Sr₂Rh₂Zn [Immm] by r²SCAN => volume 22 Å³/atom
Ga₃O₃(AsO₄) [R3m], (022̄1) face by r2SCAN+rVV10 (remark: may be polar) => surface energy 1.5 J/m2